The Zr(Hf)× defect in Hf₂ZrCN₂ [No. 164] (calculated in a cell of 24 atoms) was studied in PBEsol, where its density of electronic states g(E) within roughly 0.4 eV on either side of the Fermi level equals 0.281 states/eV per atom.
Within PBEsol, the V(Si)× defect (site 5 of 7) in Si₇C [No. 12] (calculated in a cell of 32 atoms) is found to have a density of electronic states g(E) within roughly 0.4 eV on either side of the Fermi level of 0.168 states/eV per atom.
HfTi3Si4 [Pmmm] was studied in LDA, where its density of electronic states g(E) within roughly 0.4 eV on either side of the Fermi level equals 0.562 states/eV per atom.
Sb substituting for Bi in MnBi [P63/mmc] (6.25% Sb) was studied in LDA (remark: doubtful), where its density of electronic states g(E) within roughly 0.4 eV on either side of the Fermi level equals 0.918 states/eV per atom and its spin polarization near EF equals -33.60 %.
Within PBE, the V(S)× defect in a sheet of NbS₂ (calculated in a cell of 36 atoms) is found to have a density of electronic states g(E) within roughly 0.4 eV on either side of the Fermi level of 0.399 states/eV per atom.
LiPd₂Sb [No. 225] was studied in r2SCAN, where its density of electronic states g(E) within roughly 0.4 eV on either side of the Fermi level equals 0.415 states/eV per atom.
Within PBE, a neutral W-on-S antisite in NbWSSe3 [Pmm2] (24-atom cell) (remark: doubtful: the cells may differ in a second way, such as a distortion that only some of them made, so their differences needn't come from the stated change) is found to have a density of electronic states g(E) within roughly 0.4 eV on either side of the Fermi level of 0.371 states/eV per atom.
Within optB88-vdW, ordered Si₁.₅Ge₀.₅C [No. 119] is found to have a density of electronic states g(E) within roughly 0.4 eV on either side of the Fermi level of 0.194 states/eV per atom.
Within r2SCAN, a sheet of ZrPt2Se3Te3 (remark: doubtful: the average over energy may be far from the value at the Fermi level itself, and can even change the other way) is found to have a density of electronic states g(E) within roughly 0.4 eV on either side of the Fermi level of 0.169 states/eV per atom.
Within LAK, NbSi3C4 [P3m1] is found to have a density of electronic states g(E) within roughly 0.4 eV on either side of the Fermi level of 0.272 states/eV per atom.
The Sb(Te) defect in WVSe₂Te₂ [No. 187] (1/8 substitution) was studied in rVV10, where its density of electronic states g(E) within roughly 0.4 eV on either side of the Fermi level equals 0.424 states/eV per atom, its spin polarization near EF equals -12.83 %, its cell spin magnetic moment equals 3.197 Bohr magnetons and its largest single-site spin moment (m_max) equals 0.816 Bohr magnetons.
A neutral H interstitial in HfZrCN [R3m] (28-atom cell) was studied in PBEsol, where its density of electronic states g(E) within roughly 0.4 eV on either side of the Fermi level equals 0.224 states/eV per atom.
TaMo₂SnS₈ [No. 187] was studied in PBE, where its density of electronic states g(E) within roughly 0.4 eV on either side of the Fermi level equals 0.226 states/eV per atom.
The Zr(Hf) defect in Hf₂CSn MAX phase (25% Zr substitution) was studied in LDA, where its density of electronic states g(E) within roughly 0.4 eV on either side of the Fermi level equals 0.344 states/eV per atom.
Within AM05, the S(C) defect (site 1 of 2) in W₂C [No. 162] (1/9 substitution) is found to have a density of electronic states g(E) within roughly 0.4 eV on either side of the Fermi level of 0.468 states/eV per atom.
Within PBE, Zn substituting for Si (next to 2 Ge and 6 Ni) in Ni4Si3Ge [Pm] (8.33% Zn) is found to have a density of electronic states g(E) within roughly 0.4 eV on either side of the Fermi level of 0.276 states/eV per atom.
Within r2SCAN, Pd substituting for Pt in CoPt2Cu [Pmmm] (25% Pd) is found to have a density of electronic states g(E) within roughly 0.4 eV on either side of the Fermi level of 0.598 states/eV per atom, a spin polarization near EF of -41.62 %, a cell spin magnetic moment of 5.296 Bohr magnetons and a largest single-site spin moment (m_max) of 2.186 Bohr magnetons.
The V(Ti)× defect in Ti [No. 225] (calculated in a cell of 27 atoms) was studied in BLYP, where its density of electronic states g(E) within roughly 0.4 eV on either side of the Fermi level equals 1.664 states/eV per atom.
Within r2SCAN+D3(BJ), TaMoS3Te [P3m1] (remark: doubtful) is found to have a density of electronic states g(E) within roughly 0.4 eV on either side of the Fermi level of 0.366 states/eV per atom.
The Hf(Ti) defect (site 2 of 2) in LiTi₃S₆ [No. 164] (1/9 substitution) was studied in GFN1-xTB (tight binding) (remark: doubtful: it relaxed to a cell whose proportions differ from the given one's by over 8%), where its density of electronic states g(E) within roughly 0.4 eV on either side of the Fermi level equals 0.811 states/eV per atom.
ordered NbSe₁.₅Te₀.₅ [No. 156] (at a (0001) biaxial strain of +1%) was studied in r2SCAN (remark: doubtful), where its density of electronic states g(E) within roughly 0.4 eV on either side of the Fermi level equals 0.708 states/eV per atom.
Within PBEsol, a neutral N vacancy in Zr2N [P42/mnm] (24-atom cell) (remark: doubtful: the average over energy may be far from the value at the Fermi level itself, and can even change the other way) is found to have a density of electronic states g(E) within roughly 0.4 eV on either side of the Fermi level of 0.634 states/eV per atom.
Within vdW-DF-cx, WCu [No. 129] is found to have a density of electronic states g(E) within roughly 0.4 eV on either side of the Fermi level of 0.621 states/eV per atom.
Within PBE, AlBSb2 [R3m] is found to have a density of electronic states g(E) within roughly 0.4 eV on either side of the Fermi level of 0.085 states/eV per atom.
NbMo₂ [No. 164] was studied in LDA, where its density of electronic states g(E) within roughly 0.4 eV on either side of the Fermi level equals 0.575 states/eV per atom.
The Co(Fe) defect in bcc Fe (1/32 substitution) was studied in PBEsol, where its density of electronic states g(E) within roughly 0.4 eV on either side of the Fermi level equals 0.918 states/eV per atom, its spin polarization near EF equals 32.03 %, its cell spin magnetic moment equals 68.1 Bohr magnetons and its largest single-site spin moment (m_max) equals 2.232 Bohr magnetons.
TiV₂W₃N₆ [No. 44] was studied in PBE, where its density of electronic states g(E) within roughly 0.4 eV on either side of the Fermi level equals 0.374 states/eV per atom and its formation energy referenced to the Imm2 phases of VWN₂ and TiWN₂ equals -0.854 meV per atom.
TaAl₃ [No. 221] was studied in LAK, where its density of electronic states g(E) within roughly 0.4 eV on either side of the Fermi level equals 0.487 states/eV per atom.
α-Ta was studied in PBEsol, where its density of electronic states g(E) within roughly 0.4 eV on either side of the Fermi level equals 1.254 states/eV per atom.
The Sb(Nb) defect in ordered Ta₀.₅Nb₀.₅C [No. 164] (25% Sb substitution) was studied in SCAN, where its density of electronic states g(E) within roughly 0.4 eV on either side of the Fermi level equals 0.338 states/eV per atom.
NbCo₂ [No. 227] was studied in PBE, where its density of electronic states g(E) within roughly 0.4 eV on either side of the Fermi level equals 1.504 states/eV per atom.
The In(Pt)× defect in LaPt₄In [No. 216] (calculated in a cell of 24 atoms) was studied in PBE, where its density of electronic states g(E) within roughly 0.4 eV on either side of the Fermi level equals 0.476 states/eV per atom.